Computed values

When Cs₂Ca₂BrCl₅ in P4/m is calculated with r2SCAN+rVV10, the total magnetic moment per atom is 0.00 μ_B/atom. When cesium tetrafluoroaurate(III) in Immm is calculated with HSE06, the total magnetic moment per atom is 0.00 μ_B/atom. We ran r2SCAN+U on HgCr₂F₆ in Fd3̄m and found that its total magnetic moment per atom is 0.00 μ_B/atom. When ZnBe₂N₂ in Amm2 is calculated with HSE06, the total magnetic moment per atom is 0.00 μ_B/atom. We ran PBE on VOF2 in P3121 and found that its total magnetic moment per atom is 0.00 μ_B/atom. We ran r2SCAN on KLi₂Bi in Pmmn and found that its total magnetic moment per atom is 0.00 μ_B/atom. When FeCo3Rh4 in Im-3m is calculated with r2SCAN, the total magnetic moment per atom is 1.78 μ_B/atom. We ran r2SCAN on Ti₂CoH₈ in I4/mmm and found that its total magnetic moment per atom is 0.00 μ_B/atom. We ran HSE06 on boron monosulfide in P3̄m1 and found that its total magnetic moment per atom is 0.00 μ_B/atom. When CrSeCl in Pmmn is calculated with r2SCAN+rVV10 (remark: the magnetic order is undecided), the total magnetic moment per atom is 1.00 μ_B/atom. We ran r2SCAN+rVV10 on spinel-type HgAl₂Se₄ and found that its total magnetic moment per atom is 0.00 μ_B/atom. We ran r2SCAN on TaGa₄ in F4̄3m and found that its total magnetic moment per atom is 0.00 μ_B/atom. When Nb₂NiOs₅ in I4/mmm is calculated with r2SCAN, the total magnetic moment per atom is 0.00 μ_B/atom. When beryllium polyphosphate in P4₃2₁2 is calculated with r2SCAN, the total magnetic moment per atom is 0.00 μ_B/atom. When LaOSe in Cmce is calculated with HSE06+D3, the total magnetic moment per atom is 0.00 μ_B/atom. When LaPd2As2 in P4/nmm is calculated with r2SCAN, the total magnetic moment per atom is 0.00 μ_B/atom. When Sr₂LaN₂ in P6₃/mmc is calculated with r2SCAN+rVV10, the total magnetic moment per atom is 0.00 μ_B/atom. We ran r2SCAN on Ag₃Rh₄O₈ in R3̄m and found that its total magnetic moment per atom is 0.00 μ_B/atom. When GeB2O5 in C2221 is calculated with PBE, the total magnetic moment per atom is 0.00 μ_B/atom. We ran PBE on lead difluoride in C2/m and found that its total magnetic moment per atom is 0.00 μ_B/atom. We ran r2SCAN on Li₂VN₂ in Ibam and found that its total magnetic moment per atom is 0.00 μ_B/atom. When Na₂NbO₂ in P6₃/mmc is calculated with r2SCAN, the total magnetic moment per atom is 0.00 μ_B/atom. We ran r2SCAN+rVV10 on Na3Al2Bi3 in Cmcm and found that its total magnetic moment per atom is 0.00 μ_B/atom. When Rb₂CuAs in Cmcm is calculated with PBE, the total magnetic moment per atom is 0.00 μ_B/atom. When LiRaSF in Cmcm is calculated with r2SCAN, the total magnetic moment per atom is 0.00 μ_B/atom. When Cs₂ReO₂F₄ in C2/m is calculated with r2SCAN (remark: the magnetic order is undecided), the total magnetic moment per atom is 0.11 μ_B/atom. We ran r2SCAN on Li₉Nd₃Cu₄ in P4/mmm (remark: 4f moments left out) and found that its total magnetic moment per atom is 0.00 μ_B/atom. We ran r2SCAN+U on iron(III) oxyfluoride in Pca2₁ and found that its total magnetic moment per atom is 0.00 μ_B/atom. We ran r2SCAN on Zr5Sn4 in P63/mcm and found that its total magnetic moment per atom is 0.00 μ_B/atom. When Gd2NiSnO6 in P21/c is calculated with r2SCAN, the total magnetic moment per atom is 0.00 μ_B/atom. We ran r2SCAN on TiMo2C2 in Pbcn and found that its total magnetic moment per atom is 0.00 μ_B/atom. When Eu₂BS₃Br in P2₁/m is calculated with r2SCAN+rVV10, the total magnetic moment per atom is 2.00 μ_B/atom.